First-principles data

With r²SCAN on r²SCAN+rVV10 geometries, we obtain for reacted atomic O (turned into H2NO (with NH2 from the slab, on Hf)) on amine-functionalized monoclinic HfO2(001) bearing 3.8 bridging NH2 and 3.8 bridging OH groups per square nanometer (surface coverage 0.95 nm⁻²) (remark: the surface is metastable, as it has a lower form; other products may be lower) a vacuum-level shift upon adsorption (vs. the adsorbate-free surface) of 0.13 eV.